Calculated properties

1. tetragonal SrAgF₄ (I4/mcm): r2SCAN shifted to the HSE06 gap n⊥c (λ = 589 nm) 1.60, refractive index for 589 nm light polarised parallel to the c-axis 1.71